{"compound": "MoSi4C5", "space_group": "R3m, no. 160", "system": "biaxially strained by +0.5% in the (0001) plane", "method": "PBEsol", "volume per atom [A^3/atom]": 11}
{"compound": "CdLa2MnO6", "space_group": "R-3, no. 148", "method": "HSE06", "theoretical band-gap energy [eV]": 3.4}
{"compound": "HfTiZr2Ta4Ge4", "space_group": "P4mm, no. 99", "system": "uniaxial strain ∥ [100]: -1%", "method": "r²SCAN", "volume per atom [A^3/atom]": 18}
{"compound": "Pb5ZnSTe5", "space_group": "P3m1, no. 156", "method": "r²SCAN+SOC", "E_form [eV atom⁻¹]": -0.3}
{"compound": "HfTaNbWSi2", "space_group": "Amm2", "method": "HSE06", "theoretical band-gap energy [eV]": 0.0}
{"compound": "V2WN3", "space_group": "P3, no. 143", "system": "biaxially strained by -1% in the (0001) plane", "method": "r²SCAN", "electronic DOS in a window of about ±0.4 eV centered on the Fermi energy [states/eV per atom]": 0.566, "strain energy E_s [meV per atom]": 4.337, "direction-averaged in-plane stress σ_ip (positive for tension) [GPa]": -6.987}
{"compound": "Hf3Cu", "space_group": "Pm-3m, no. 221", "method": "PET-OMat-S (machine-learned potential)", "volume per atom [A^3/atom]": 20}
{"compound": "Rb4RuO4", "space_group": "C2/m", "method": "vdW-DF-cx", "maximum site-projected spin moment [μ_B]": 1.232}
{"compound": "SnCd6Se5Te2", "space_group": "R3m, no. 160", "method": "PBEsol", "remark": "doubtful: the gap is so narrow that the bands may be inverted", "orientationally averaged effective hole mass (harmonic average) [m_e]": 0.747}
{"compound": "SrPdF6", "space_group": "R-3m", "method": "r²SCAN", "remark": "doubtful", "effective mass of electrons [m_e]": 1.52}
{"compound": "Nb7W6O30", "space_group": "P3, no. 143", "method": "vdW-DF3-opt1", "volume per atom [A^3/atom]": 13}
{"compound": "GaVO4", "space_group": "I41/amd", "method": "HSE06", "volume per atom [A^3/atom]": 11}